DFT results

## BaCaH2N2 [I41md]
DFT-HSE06 results
remark: doubtful: it includes the strain energy of another functional's geometry
mixing energy relative to BaHN and CaHN in the I4mm structure: 62.87 meV/atom